Calculations on the (02-21) surface of PtRuP8F24 (space group R3m) with r²SCAN+rVV10 yield a surface energy of 0.07 J/m2.
Calculations on the (0 1 0) surface plane of Ac3O3(BO3) (space group Cmc21, no. 36) with r2SCAN yield a surface energy of 0.67 J/m2.
With r²SCAN+rVV10, we obtain for the (110) surface of HgCdTe2 (space group I-42d) a surface energy of 0.31 J/m2.
With PBEsol, we obtain for the (1 0 2) surface plane of strontium magnesium cadmium phosphide SrMgCdP2 (space group P21/c, no. 14) a surface energy of 0.57 J/m2.
Calculations on the (012) surface of PbSnP4N8 (space group Pc) with r²SCAN+rVV10 (remark: perhaps lowered by a distortion) yield a surface energy of 1.41 J/m2.
With PBEsol, we obtain for the (2 1 0) surface plane of Zr-Ir compound ZrIr (space group Pnma, no. 62) a surface energy of 1.86 J/m2.
Calculations on the (10-13) surface of ScW2AlB4 (space group P63/mmc) with r2SCAN yield a surface energy of 2.70 J/m2.
Calculations on the (1 1 1) surface plane of Zr-Zn-Al compound ZrZnAl2 (space group P4/mmm, no. 123) with r2SCAN yield a surface energy of 1.70 J/m2.
With r2SCAN, we obtain for the (151) surface of La5NSe4 (space group C2/m) a surface energy of 0.56 J/m2.
With r2SCAN, we obtain for the (21-1) surface of Y2GeSi (space group P21/m) a surface energy of 1.08 J/m2.
With r²SCAN+rVV10, we obtain for a Ba5Ge2N6(1 1 -1) slab (space group C2/m, no. 12) a surface energy of 0.54 J/m2.
With r2SCAN, we obtain for an Ag5In5Sn2(SO4)12(0 1 1) slab (space group P2/m, no. 10) (remark: perhaps lowered by a distortion) a surface energy of 0.43 J/m2.